With r2SCAN+rVV10, we obtain for Ta(110) on MgSe(100) a smallest cross-interface atomic separation of 2.70 angstrom and a dipole potential step across the interface of 2.25 eV.
With r2SCAN+rVV10, we obtain for P63/mmc Zr3Al3C5(0001) on Cmc21 Si2N2O(010) a smallest cross-interface atomic separation of 1.80 angstrom and a dipole potential step across the interface of -2.10 eV.
Calculations on Fm-3m Pt(111) on P21/c La2SiO5(010), fit 2 with r2SCAN+rVV10 yield a smallest cross-interface atomic separation of 2.03 angstrom and a dipole potential step across the interface of 1.07 eV.
Calculations on ZrSi2(021) on ZnSe(110) with r2SCAN+rVV10 yield a smallest cross-interface atomic separation of 2.35 angstrom and a dipole potential step across the interface of 0.484 eV.
Calculations on F-43m CuBr(100) on Fd-3m ZnCr2O4(100) with r2SCAN+rVV10 yield a smallest cross-interface atomic separation of 1.90 angstrom and a dipole potential step across the interface of -0.537 eV.
With r2SCAN+rVV10, we obtain for Al(111) on AlF3(01-12), coincidence cell 4 a smallest cross-interface atomic separation of 1.85 angstrom and a dipole potential step across the interface of -0.964 eV.
With r2SCAN+rVV10, we obtain for Al(100) on AgGaS2(110), coincidence cell 4 a smallest cross-interface atomic separation of 2.32 angstrom and a dipole potential step across the interface of -0.541 eV.
Calculations on Pm-3n Nb3Pt(100) on P42/nmc HfO2(001) with r2SCAN+rVV10 yield a smallest cross-interface atomic separation of 2.18 angstrom and a dipole potential step across the interface of -0.686 eV.
With r2SCAN+rVV10, we obtain for hexagonal NbN(10-10) on In2O3(110) a smallest cross-interface atomic separation of 1.86 angstrom and a dipole potential step across the interface of 1.38 eV.
With r2SCAN+rVV10, we obtain for TaO2(100) on Cu2ZnGeSe4(103) a smallest cross-interface atomic separation of 2.38 angstrom and a dipole potential step across the interface of -0.0424 eV.
Calculations on V3B2(110) on BaSnF6(01-12) with r2SCAN+rVV10 yield a smallest cross-interface atomic separation of 2.03 angstrom and a dipole potential step across the interface of 0.639 eV.
Calculations on Im-3m Nb(100) on Fm-3m PbS(100) with r2SCAN+rVV10 yield a smallest cross-interface atomic separation of 2.43 angstrom and a dipole potential step across the interface of -0.451 eV.